Calculated properties

crystal	system	functional	remark	per-molecule reaction energy ΔE<sub>r</sub> (from the uncoated surface and gaseous reactant, ΔE<sub>r</sub> < 0 favorable) [eV]
bare tetragonal W<sub>2</sub>N(001), of the β-Mo<sub>2</sub>N type	ordered monolayer of the amine C8H19N (R-NH2 → RNH2*, R = octyl), 2-molecule cell, 3.64 molecules/nm²	r2SCAN+rVV10 on rev-vdW-DF2 geometries	not checked against measurements; the uncoated surface has a lower, rebuilt form	-2.10